| Crystal | Space group | System | Functional | Result |
|---|---|---|---|---|
| BaSn3 | I4/mmm | - | r²SCAN | density of states within about 0.4 eV of the Fermi level 0.460 states/eV per atom; shear modulus (Hill average) 23.88 GPa; Young's modulus (Hill average) 59.31 GPa; elastic constant C11 72.43 GPa; elastic constant C12 20.87 GPa; elastic constant C13 22.85 GPa |
| PdRh₂Zn₉ | No. 123 | - | r²SCAN | density of states within about 0.4 eV of the Fermi level 0.370 states/eV per atom |
| Ge₃Hf₅ | No. 193 | Ag_{Hf} (8-fold site), 1 of 20 replaced | rSCAN | density of states within about 0.4 eV of the Fermi level 0.496 states/eV per atom |
| Nb₅Ta₂ | No. 12 | neutral V_{Nb} (next to 5 Nb and 3 Ta), periodic cell with 28 atoms | r²SCAN | density of states within about 0.4 eV of the Fermi level 1.222 states/eV per atom |
| AlB2-type B₂Mg | - | Zr_{Mg}, doped with 4.17% zirconium | DFT-LDA | density of states within about 0.4 eV of the Fermi level 0.214 states/eV per atom |
| C₆Hf₂Nb₃Ta | No. 164 | neutral Ta_{Hf}, periodic cell with 36 atoms | AM05 | density of states within about 0.4 eV of the Fermi level 0.318 states/eV per atom |
| hexagonal Mn₃Sn | - | Ge_{Sn}, 1 of 6 replaced | r²SCAN | density of states within about 0.4 eV of the Fermi level 0.743 states/eV per atom; spin polarisation near the Fermi level -46.73 %; net spin moment of the cell 67 μB; largest spin moment on one atom 3.819 μB |
| AgPt₅ | No. 123 | neutral V_{Ag}, periodic cell with 24 atoms | r2SCAN+SOC | density of states within about 0.4 eV of the Fermi level 1.187 states/eV per atom |
| Po₃Se | No. 229 | - | HSE | density of states within about 0.4 eV of the Fermi level 0.568 states/eV per atom; highest zone-centre vibration of the computed cell 116.2 cm⁻¹ |
| Cu₉MgSn₂ | No. 166 | Zn_{Cu} (site 1 of 3), doped with 11.1% zinc | SCAN | density of states within about 0.4 eV of the Fermi level 0.298 states/eV per atom |
| InRh₃ | No. 139 | Ni_{Rh} (site 2 of 2), doped with 16.7% nickel | N12 | density of states within about 0.4 eV of the Fermi level 1.136 states/eV per atom; spin polarisation near the Fermi level 0.18 %; net spin moment of the cell 0.587 μB; largest spin moment on one atom 0.164 μB |
| GePd₅ | No. 12 | Ag_{Pd} (next to 2 Ge and 9 Pd), 1 of 30 replaced | r²SCAN | density of states within about 0.4 eV of the Fermi level 0.601 states/eV per atom |